DFT (r2SCAN) gives Ni3Ir (Imm2) an average atomic basin volume of nickel from Bader analysis of 10.3 Å^3 and an average atomic basin volume of iridium from Bader analysis of 15.6 Å^3.
DFT (r2SCAN) gives orthorhombic VNa2As2 (#72) an average atomic basin volume of sodium from Bader analysis of 10.5 Å^3, an average atomic basin volume of vanadium from Bader analysis of 12.5 Å^3 and an average atomic basin volume of arsenic from Bader analysis of 43.4 Å^3.
DFT (r2SCAN) gives AlB12C2 (Cm) an average atomic basin volume of aluminum from Bader analysis of 3.9 Å^3, an average atomic basin volume of boron from Bader analysis of 6.8 Å^3 and an average atomic basin volume of carbon from Bader analysis of 14.4 Å^3.
DFT (r2SCAN) gives rhombohedral AlV2C (#166) an average atomic basin volume of vanadium from Bader analysis of 10.5 Å^3, an average atomic basin volume of aluminum from Bader analysis of 17.0 Å^3 and an average atomic basin volume of carbon from Bader analysis of 10.4 Å^3.
DFT (r2SCAN) predicts that tetragonal In3Pt12Zr (#123) has an average atomic basin volume of zirconium from Bader analysis of 11.3 Å^3, an average atomic basin volume of platinum from Bader analysis of 17.4 Å^3 and an average atomic basin volume of indium from Bader analysis of 12.9 Å^3.
DFT (r2SCAN) predicts that monoclinic Zn2Au8Si (#8) has an average atomic basin volume of gold from Bader analysis of 19.7 Å^3, an average atomic basin volume of zinc from Bader analysis of 12.1 Å^3 and an average atomic basin volume of silicon from Bader analysis of 10.2 Å^3.
r²SCAN+rVV10 gives monoclinic AgCe2Cs3Se6 (#12) an average atomic basin volume of cesium from Bader analysis of 37.1 Å^3, an average atomic basin volume of silver from Bader analysis of 22.1 Å^3, an average atomic basin volume of cerium from Bader analysis of 19.7 Å^3 and an average atomic basin volume of selenium from Bader analysis of 36.1 Å^3.
DFT (r2SCAN) gives rhombohedral CoV3Ta2 (#166) an average atomic basin volume of tantalum from Bader analysis of 17.1 Å^3, an average atomic basin volume of vanadium from Bader analysis of 12.2 Å^3 and an average atomic basin volume of cobalt from Bader analysis of 15.5 Å^3.
DFT (r2SCAN) gives rhombohedral MoTa3Zr2 (#166) an average atomic basin volume of zirconium from Bader analysis of 16.1 Å^3, an average atomic basin volume of tantalum from Bader analysis of 21.3 Å^3 and an average atomic basin volume of molybdenum from Bader analysis of 22.2 Å^3.
DFT (r2SCAN) predicts that monoclinic SnGaY4 (#15) has an average atomic basin volume of yttrium from Bader analysis of 23.0 Å^3, an average atomic basin volume of gallium from Bader analysis of 33.5 Å^3 and an average atomic basin volume of tin from Bader analysis of 45.9 Å^3.
DFT (r2SCAN) gives rhombohedral AlZn (#166) an average atomic basin volume of zinc from Bader analysis of 16.6 Å^3 and an average atomic basin volume of aluminum from Bader analysis of 14.0 Å^3.
r²SCAN+rVV10 predicts that orthorhombic Zr6MnCsI14 (#64) has an average atomic basin volume of cesium from Bader analysis of 39.8 Å^3, an average atomic basin volume of manganese from Bader analysis of 23.3 Å^3, an average atomic basin volume of zirconium from Bader analysis of 15.6 Å^3 and an average atomic basin volume of iodine from Bader analysis of 43.5 Å^3.